Formula; System; Functional; Remark; Result
Mn at the coincidence boundary between Ir (111) and hexagonal wurtzite AlN (000-1) terminated by N; 1 solute per 0.77 nm², 4:3 surface unit cell match, twist angle 30°, AlN strain 1% and 1%; r2SCAN; "not checked against measurements; an idealized interface, with no sites tried inside the AlN"; E_seg at the most favorable segregation site, relative to a substitutional site in bulk Ir (negative if bound) -0.51 eV
lone Pb adatom on Cl/Si(111) with every first-layer Si atom bearing one Cl; -; transition-state theory on HSE06//r2SCAN+rVV10 with r2SCAN+rVV10's prefactor; "the same calculation in r2SCAN+rVV10 missed its lab check on barriers; the program warned about an electronic state"; "hopping rate per path in the easiest direction at 25 °C 350000 s⁻¹; hopping rate per path in the easiest direction at 100 °C 8.3e+06 s⁻¹; hopping rate per path in the easiest direction at 250 °C 3.1e+08 s⁻¹; hopping rate per path in the easiest direction at 400 °C 2.3e+09 s⁻¹"
gas-phase dissociative electron attachment e⁻ + HfCl3(hmds) → HfCl2(hmds)⁻ + Cl; hmds: bis(trimethylsilyl)amido; r2SCAN-D4//ωB97X-D3(BJ); not checked against measurements; thermochemical threshold at 0 K 4.37 eV
clean, distorted cubic TaN(100) surface; Si atom (bonded to 3 H and N, and to N of the surface) of intact adsorbed trisilylamine, surface concentration Γ = 0.65 nm⁻²; r2SCAN ΔSCF on r2SCAN+rVV10 geometries; "not checked against measurements; the thin slab distorts; the surface is metastable, as it has a lower form; the slab is probably too thin, so it may be 0.4 eV off; at best metastable, as a reacted form is lower; a bond of the surface opens"; "ΔBE(Si 2p3/2) vs. Si bonded to 3 H and N in SiH3(NSi2H6)(g) (adsorbate-free surface work function added) -1.92 eV; initial-state part of the Si 2p3/2 shift (relative to Si bonded to 3 H and N in gaseous SiH3(NSi2H6), after adding the adsorbate-free surface's work function) 0.82 eV; final-state (screening) part of the Si 2p3/2 shift (relative to Si bonded to 3 H and N in gaseous SiH3(NSi2H6), after adding the adsorbate-free surface's work function) -2.74 eV"
single Mg atom adsorbed on clean TiN(100); -; transition-state theory on RPBE with r2SCAN+rVV10's prefactor; "the same calculation in r2SCAN+rVV10 missed its lab check on barriers; the program warned about an electronic state"; "hopping rate per path in the easiest direction at 25 °C 3.2e+10 s⁻¹; hopping rate per path in the easiest direction at 100 °C 9.6e+10 s⁻¹; hopping rate per path in the easiest direction at 250 °C 3.4e+11 s⁻¹"
GaSb; Pd-for-Ga substitution (Pd_Ga); HSE06; this charge state isn't settled; "shortest Pd–Sb bond length, q = +1 2.56 Å; distance of the Pd atom from the lattice site, charge +1 0.15 Å; shortest Pd–Sb bond length, q = 0 2.56 Å; distance of the Pd atom from the lattice site, charge 0 0.07 Å; shortest Pd–Sb bond length, q = -1 2.55 Å; distance of the Pd atom from the lattice site, charge -1 0.02 Å"
4H-SiC; Ta interstitial (Ta_i), 4H structure, net charge +3; r2SCAN; -; "smallest eigenvalue of the on-site force-constant matrix of Ta 34.2 eV/Å²; on-site force constant of Ta along the intermediate principal axis 38.1 eV/Å²; maximum principal value of the onsite force-constant tensor Φii of the tantalum atom 42.6 eV/Å²"
InGaZnO4 in the amorphous state; "In atom (bonded to 6 O; 3.61 Å from the defect) at an O vacancy holding one H (charge -1; as H on metal; the missing O was bonded to 2 Ga and 1 Zn; nearest metals Ga at 1.4 Å, Zn at 1.9 Å, Ga at 2.3 Å, Ga at 3.0 Å and Zn at 3.4 Å)"; LAK on r2SCAN geometries; "such values missed their lab check, which had only other elements; a learned potential made the glass; it may ionize in a larger cell; metals trap two of the electrons, and in HSE06 such forms are almost never as stable as charge +1"; ¹¹⁵In quadrupolar coupling constant C_Q 241 MHz
tetragonal rutile SnO2; vanadium-for-Sn substitution, charge 0, spin 1/2, about D2h symmetry, nucleus: O with 1 V at 1.97 Å and 2 Sn at 2.08 Å, 1.97 Å from the atom with the most spin, mean of 4 alike; HSE06; -; "smallest-magnitude principal value of the ¹⁷O hyperfine tensor 0.80 MHz; ¹⁷O A-tensor eigenvalue of intermediate magnitude 5.81 MHz; oxygen-17 hyperfine interaction tensor eigenvalue farthest from zero 9.57 MHz; core spin-polarisation contribution to A_iso(¹⁷O) -2.21 MHz"
aqueous acid attack by H3O⁺ on cluster-modeled Ta2O5 (TaO(OH)2-OTaO(OH)2) with hydrolytic Ta-O bond rupture; microsolvated by 3 additional H2O, c(etchant) = 1 mol/L, bond hydrolysis; LC-ωPBE-D3(BJ)/SMD//B3LYP-D4; "this method missed its lab check; includes the metal's uptake of water; the metal may hold too few waters; forms with a further bridge, which can be much lower, were left out"; "G_rel of the reactant complex (RC) at 25 °C, with the infinitely separated reactants set to zero -100.7 kJ mol⁻¹; G(TS) − ΣG(isolated reactants) for Ta–O bond cleavage at 25 °C -31.7 kJ mol⁻¹; Gibbs energy ΔG of the post-reactive complex relative to the reactants at infinite separation (25 °C) -43.0 kJ mol⁻¹"
gas-phase protolytic ligand exchange between TaBr5 and (CH3)3CNH2 forming Ta((CH3)3CNH)Br4 and HBr; -; ωB97X-D3(BJ); -; "interatomic distance R(Ta-N) of the newly created bond in the first product 1.90 Å; MBO(Ta–N) for the new bond in the first product 1.40; Hirshfeld partial charge on the Ta atom of the first product 0.56 e; d(H–Br) of the new bond in the second product 1.42 Å; Mayer bond order of the new H-Br bond in the second product 0.99"
[Sn(HSO4)(SO4)(OH)(H2O)3] (solvent: water); "octahedral, singlet, ligand bound by 2 sulfuryl O, protonated at sulfuryl O; ligand, in any protonation state: sulfate"; B3LYP-D4/C-PCM with no outer waters; -; "shortest bond length from Sn to the ligand's sulfuryl O 2.051 Å; longest bond length from Sn to the ligand's sulfuryl O 2.098 Å; Sn–O(hydroxide) bond distance 1.972 Å; shortest Sn–O(water) distance 2.137 Å; Sn–H2O bond length (max) 2.166 Å"